First-principles data

We ran PBEsol on orthorhombic barium lead titanium oxide BaPbTi2O6 (#25) and found that its formation energy is -2.8 eV per atom.
When hexagonal Ti2PSb (#194) is calculated with r2SCAN, the formation energy is -1.0 eV per atom.